crystal  case  method  remark  ⁶⁷Zn C_Q [MHz]
low-density a-InGaZnO$_{4}$ (ρ = 5.53 g/cm³)  Zn atom (bonded to 3 O; 3.13 Å from the defect) at an O vacancy (charge +2; the missing O was bonded to 1 Ga and 3 Zn; nearest metals Ga at 2.3 Å, Zn at 2.6 Å, Zn at 3.1 Å, Zn at 3.5 Å and Ga at 3.6 Å)  HSE06 on r²SCAN geometries  such values missed their lab check; a learned potential made the glass  49.8